{"compound": "Cd3BeSe4", "space_group": "P-43m", "method": "PBEsol+D3(BJ)", "remark": "doubtful: it includes the strain energy of another functional's geometry", "enthalpy of mixing ΔH_mix from the F-43m end members BeSe and CdSe [meV/atom]": 23.92}
{"compound": "CdBeSe2", "space_group": "P-4m2", "method": "rVV10", "remark": "doubtful: the cell and its end members may not have kept one structure", "enthalpy of mixing ΔH_mix from the F-43m end members BeSe and CdSe [meV/atom]": 73.80}